Computed values

Formula & Case & Functional & Remark & Energy of the crystal that it was cut from relative to the bulk monoclinic (P21/c) phase [meV per cation] \\
\hline
free-standing (011) slab of polar orthorhombic (Pca21) Hf$_{0.5}$Zr$_{0.5}$O$_2$ with 8 cation layers & polar axis c, Hf and Zr in alternate planes, with 1 HF taken up on each face per 37 Å² cell & PBEsol on r²SCAN+rVV10 geometries & not checked against measurements & 55.2 \\